Within vdW-DF-C09, a neutral Ni antisite on the Ir site (next to 12 Ir) in Ir3Ni (P4/mmm, no. 123) (calculated in a cell of 32 atoms) is found to have a density of states within about 0.4 eV of the Fermi level of 1.241 states/eV per atom.

Within BLYP, Ru substituting for W in WGe2 (I4/mmm) (1 in 9) is found to have a density of states within about 0.4 eV of the Fermi level of 0.298 states/eV per atom.

Within r2SCAN, TiWRu3Ni3 (P-4m2, no. 115) is found to have a density of states within about 0.4 eV of the Fermi level of 0.807 states/eV per atom.

Within SOGGA11, Pb substituting for Mg (site 3 of 4) in Mg4Pd5Sn6 (Cm) (1 in 12) is found to have a density of states within about 0.4 eV of the Fermi level of 0.388 states/eV per atom.

Within r²SCAN+SOC, Cl replacing C in La6In2CO (Fm-3m, no. 225) (1 of 4 replaced) is found to have a density of states within about 0.4 eV of the Fermi level of 0.536 states/eV per atom.

Within LDA, Pd7Sn4Pb4 (Pm, no. 6) is found to have a density of states within about 0.4 eV of the Fermi level of 0.441 states/eV per atom.

NiRhAl4 (P4/mmm, no. 123) was studied in HSE06, where its density of states within about 0.4 eV of the Fermi level equals 0.355 states/eV per atom.

Ag replacing Au (6-fold site) in Ba2Pt5Au5 (Pmmm, no. 47) (1 of 10 replaced) was studied in r2SCAN, where its density of states within about 0.4 eV of the Fermi level equals 0.410 states/eV per atom.

Se replacing O in Ti6O (P-31c, no. 163) (1 of 6 replaced) was studied in r²SCAN+D3(BJ), where its density of states within about 0.4 eV of the Fermi level equals 0.759 states/eV per atom.

K replacing Ba in Ba2ZnAl7 (P-4m2, no. 115) (1 of 8 replaced) was studied in r2SCAN, where its density of states within about 0.4 eV of the Fermi level equals 0.298 states/eV per atom.

Co3PtNi3 (P6_3/m, no. 176) was studied in HSEsol, where its density of states within about 0.4 eV of the Fermi level equals 0.391 states/eV per atom, its spin polarisation near the Fermi level equals -40.59 % and its largest spin moment on one atom equals 2.223 μB.

Within HSE06, Ni replacing Rh (next to 8 Rh and 4 V) in VRh6Ga (P4/mmm, no. 123) (1 of 24 replaced) is found to have a density of states within about 0.4 eV of the Fermi level of 0.490 states/eV per atom.